Computed values

With VASP (PBEsol with hybrid band edges), we obtain for WS2 with Ta impurities at 10^17 cm⁻³, grown at 900 °C under conditions corresponding to 0 on a scale from anion-poor (0) to anion-rich (1) (remark: an upper limit) a log10 of the compensating charge per cm³ of 12.